At the LDA level, an atomically thin sheet of Zr3TaSe8 (R-3m) (2-layer stack) shows an E_vac − EF of 5.33 eV. At the LDA level, the Ba2Ag2CoO2Se2(100) surface (I4/mmm) (film 8.1 angstroms in thickness) shows an E_vac − EF of 3.83 eV. At the r2SCAN+SOC level, the (100) surface of La2SbTe3 (P4/nmm) (11.1 Å film) shows an E_vac − EF of 4.68 eV. According to PBEsol, the Sc3Ru3BP2(10-10) surface (P-62m) (film 11.3 angstroms in thickness) has an E_vac − EF of 3.74 eV. At the r2SCAN level, the Hf3VAl2C2(11-20) surface (P3m1) (film 6.3 angstroms in thickness) shows an E_vac − EF of 3.30 eV. At the r2SCAN level, the MgSc2Ge2(100) surface (P4/mbm) (film 13.9 angstroms in thickness) shows an E_vac − EF of 3.29 eV. According to r2SCAN, the Rh2ZnSn4(10-11) surface (R-3m) (film 3.7 angstroms in thickness) has an E_vac − EF of 4.36 eV. According to LDA, the (11-20) surface of TaCoNiSi3 (R3m) (7.7 Å film) has an E_vac − EF of 4.55 eV. At the LDA level, the BaWFeP2(100) surface (I-4m2) (film 5.8 angstroms in thickness) shows an E_vac − EF of 3.82 eV. According to BLYP, the (10-10) surface of Ca2MgRh3 (P63/mmc) (9.5 Å film) has an E_vac − EF of 1.98 eV. According to r2SCAN, the Sc2Ti2CBi2(001) surface (I4/mmm) (film 14.9 angstroms in thickness) has an E_vac − EF of 3.09 eV. At the r2SCAN+SOC level, the MgY2S3(001) surface (I4/mmm) (film 8.2 angstroms in thickness) shows an E_vac − EF of 2.00 eV. According to HSE06, the RhPd3As8(0001) surface (R-3) (film 3.5 angstroms in thickness) has an E_vac − EF of 5.00 eV. According to PBEsol, the MnFe2CoPt2(110) surface (P4mm) (film 3.7 angstroms in thickness) has an E_vac − EF of 4.88 eV. At the HSEsol level, the Fe6CoPt2Ni(110) surface (P4mm) (film 3.8 angstroms in thickness) shows an E_vac − EF of 4.81 eV. At the HSE06 level, a (10-10) film of Y3Rh2Au3 (about 12 Å thick (on the ordered crystal's own axes)) shows an E_vac − EF of 3.34 eV. At the PBEsol level, the (10-10) surface of La3Pt2NiIn3 (P-62m) (6.6 Å film) shows an E_vac − EF of 2.75 eV. According to r2SCAN+D3(BJ), the (100) surface of Pt4Si (P4/nmm) (3.9 Å film) has an E_vac − EF of 5.22 eV. According to r2SCAN+SOC, the IrGe2(110) surface (Fm-3m) (film 12.5 angstroms in thickness) has an E_vac − EF of 4.73 eV. At the HSE06 level, the CaAu2AgAl2(11-20) surface (P-3m1) (film 8.9 angstroms in thickness) shows an E_vac − EF of 4.13 eV. According to r2SCAN, the TaVSi(001) surface (Pnma) (film 11.8 angstroms in thickness) has an E_vac − EF of 4.39 eV. According to PBEsol, the LuRhSn(10-10) surface (P-62m) (film 13.0 angstroms in thickness) has an E_vac − EF of 3.90 eV. At the HSE06 level, the (110) surface of Pt2Ni3 (I4/mmm) (3.8 Å film) (remark: doubtful: the cells may be in different spin or electronic states, so their differences needn't come from the stated change) shows an E_vac − EF of 4.98 eV. At the TM level, the (110) surface of PtAu3 (Pmmm) (11.6 Å film) shows an E_vac − EF of 5.34 eV. At the LDA level, the RhNi3Si2(010) surface (Pmc21) (film 13.8 angstroms in thickness) shows an E_vac − EF of 4.82 eV. According to HSE06, the ordered NiGa0.8Al0.2(110) surface (P4/mmm) (film 8.2 angstroms in thickness) has an E_vac − EF of 4.84 eV. At the PBEsol level, the CoPd2(001) surface (Immm) (film 16.2 angstroms in thickness) shows an E_vac − EF of 4.74 eV. According to r2SCAN, the Zr3SiN(100) surface (Cmcm) (film 6.9 angstroms in thickness) has an E_vac − EF of 3.12 eV. According to r2SCAN+rVV10+SOC, the HfPd2Cu(110) surface (P4/mmm) (film 4.7 angstroms in thickness) (remark: doubtful) has an E_vac − EF of 4.24 eV. At the HSE03 level, the (101) surface of Hf2Ni2Sn (P42/mnm) (9.7 Å film) shows an E_vac − EF of 3.82 eV. At the PBEsol level, the (001) surface of Sc5S2 (C2/c) (12.4 Å film) shows an E_vac − EF of 3.36 eV. At the PBEsol level, a (0001)-cut slab of Pt2In3 (slab thickness of about 11 Å) (remark: doubtful) shows an E_vac − EF of 4.20 eV.